Compound; Space group; Functional; Mean distance from the Ge site to its 6 nearest neighbours [Å]
Ge4Te4SSe3; Cm; rVV10; 2.951
BaGeAs2O8; C2/m; DFT-r2SCAN; 1.881
Ge4SSe2Te; C2/m; DFT-r2SCAN; 2.833
ordered GeS0.2Te0.8; C2/m; DFT-r2SCAN; 2.934